First-principles data

- K2Cu2Te5 in Cmcm: r2SCAN+rVV10 net magnetization 0.00 μB/atom
- Cs₃Li₂Mn₃Se₆ in F222: r2SCAN (remark: the magnetic order is undecided) net magnetization 1.00 μB/atom
- Cs2NiFeO4 in C2: r2SCAN+U net magnetization 0.00 μB/atom
- Li₂Se₃Th in R3: rev-vdW-DF2 net magnetization 0.00 μB/atom